First-principles data

Within detailed balance with unit sticking on RPBE//rev-vdW-DF2, Al(C2H5)2Cl adsorbed on Al-terminated NiAl(100) (remark: the same calculation in rev-vdW-DF2 missed its lab check on binding energies; some starts fell apart, so it may be short-lived) is found to have a log10 k_des(200 °C) in s⁻¹ of 8.0, a log10 k_des(300 °C) in s⁻¹ of 9.7 and a log10 k_des(400 °C) in s⁻¹ of 10.8.